Simulation summary

Task: estimate the r²SCAN ΔSCF on r²SCAN+rVV10 geometries result for a surface Mo atom (bonded to O and 10 Mo, and to 2 C of the adsorbate; 0.9 Å below the adsorbate-free surface's top heavy atom) beside intact adsorbed RuCpEt(CO)2 on Mo(110), with half a layer of O in threefold hollows (2×1) (coverage 0.89 per nm²) (remark: its lab check passed, but had no case like this).
Answer: core-level Mo 3d5/2 binding energy (from the Fermi level, calibrated to one measured line) 228.29 eV, core-level Mo 3d5/2 binding-energy shift (relative to the substrate's own line) 0.39 eV, initial-state part of the Mo 3d5/2 shift (relative to the substrate's own line) 0.55 eV and final-state (screening) part of the Mo 3d5/2 shift (relative to the substrate's own line) -0.16 eV